- amorphous HfO2 on amorphous In3GaZn2O8, O atom (bonded to 1 H at 0.98 Å and 2 Hf at 2.22 to 2.32 Å; bonded to the added H; 5.7 Å into the amorphous HfO2 from the interface) at interstitial H (charge +1; 5.6 Å into the amorphous HfO2 from the interface) in a stack: PBEsol ΔSCF on HSE06 geometries (remark: atoms' shifts narrowly missed their lab check; one small model of the interface) core-level O 1s binding-energy shift (relative to the mean line inside the amorphous HfO2 without the defect) 1.56 eV, initial-state part of the O 1s shift (relative to the mean line inside the amorphous HfO2 without the defect) 1.01 eV, final-state (screening) part of the O 1s shift (relative to the mean line inside the amorphous HfO2 without the defect) 0.55 eV
- gaseous nitrosyl fluoride (FNO), O atom (bonded to N), single molecule in vacuum: all-electron r2SCAN ΔSCF on r2SCAN+rVV10 geometries core-level O 1s binding-energy shift (relative to O bonded to 2 H in gaseous H2O) 3.83 eV
- amorphous InGaZnO_x (In/Ga/Zn molar ratio 3/2/1), O atom (neighbours Ga at 1.91 Å (which has 3 O), In at 2.20 Å (6 O), In at 2.25 Å (6 O), In at 2.27 Å (6 O); 2.53 Å from the defect) at an O vacancy with one H 2.0 Å away (charge -1; as H on metal; the missing O was bonded to 3 In and 1 Ga; the metals nearest to the vacant site are Ga at 1.8 Å, In at 1.8 Å, In at 2.2 Å, In at 2.4 Å and Ga at 3.8 Å): r2SCAN ΔSCF (remark: not checked against measurements; a learned potential made the glass; it may ionize in a larger cell; metals trap two of the electrons, and in HSE06 such forms are almost never as stable as charge +1; without the cell's charged background, about 0.2 eV higher per unit of positive charge) core-level O 1s binding-energy shift (relative to its element's mean in the defect-free film) -0.13 eV
- monoclinic zirconia, niobium-hydrogen pair (Nb_Zr–H_i), charge 0, atom: O with 1 Nb at 1.96 Å and 2 Zr at 2.11 to 2.22 Å, 2.0 Å from the defect: HSE06 ΔSCF on r2SCAN geometries (remark: such values missed their lab check) core-level O 1s binding-energy shift (relative to the same site in the perfect crystal) 0.30 eV, core-level O 1s binding-energy shift (relative to the mean over O's sites in the perfect crystal) 0.05 eV
- a-Al2O3 on a-InGaZnO4, O atom (bonded to 1 Zn at 1.95 Å, 1 Ga at 1.97 Å and 1 In at 2.21 Å; 2.9 Å from the defect's centre; 5.4 Å into the amorphous InGaZnO4 from the interface) at interstitial O (charge -2; 6.4 Å into the amorphous InGaZnO4 from the interface) in a stack: PBEsol ΔSCF on HSE06 geometries (remark: atoms' shifts narrowly missed their lab check; one small model of the interface; includes a wider rearrangement of the stack) core-level O 1s binding-energy shift (relative to the mean line inside the amorphous InGaZnO4 without the defect) -0.92 eV, initial-state part of the O 1s shift (relative to the mean line inside the amorphous InGaZnO4 without the defect) -0.91 eV, final-state (screening) part of the O 1s shift (relative to the mean line inside the amorphous InGaZnO4 without the defect) -0.01 eV
- β-gallium oxide, tin-zinc pair (Sn_Ga–Zn_Ga), charge 0, on the Ga site with 6 O at 1.94 to 2.07 Å, atom: O with 1 Ga at 1.83 Å, 1 Sn at 1.99 Å and 1 Zn at 2.06 Å, 2.0 Å from the defect: r2SCAN ΔSCF (remark: such values missed their lab check) core-level O 1s binding-energy shift (relative to the same site in the perfect crystal) -0.04 eV, core-level O 1s binding-energy shift (relative to the mean over O's sites in the perfect crystal) -0.26 eV, initial-state part of the O 1s shift (relative to the same site in the perfect crystal) 0.03 eV, final-state (screening) part of the O 1s shift (relative to the same site in the perfect crystal) -0.07 eV
- a-HfO2 on a-SiO2, O atom (bonded to 4 Hf at 2.03 to 2.69 Å; 4.5 Å from the defect's centre; 5.3 Å into the amorphous HfO2 from the interface) at interstitial H (charge -1; 2.9 Å into the amorphous HfO2 from the interface) in a stack: r2SCAN ΔSCF on HSE06 geometries (remark: atoms' shifts narrowly missed their lab check; one small model of the interface; includes a wider rearrangement of the stack) core-level O 1s binding-energy shift (relative to the same atom without the defect) -0.57 eV
- amorphous In2O3, O atom (neighbours In at 2.10 Å (which has 4 O), In at 2.17 Å (5 O), In at 2.24 Å (6 O), In at 2.41 Å (5 O); 2.57 Å from the defect) at an O vacancy (charge +2; the missing O was bonded to 3 In; nearest metals In at 2.2 Å, In at 2.4 Å, In at 2.6 Å, In at 3.0 Å and In at 3.4 Å): r2SCAN ΔSCF (remark: not checked against measurements; a learned potential made the glass; without the cell's charged background, about 0.2 eV higher per unit of positive charge) core-level O 1s binding-energy shift (relative to its element's mean in the defect-free film) 1.20 eV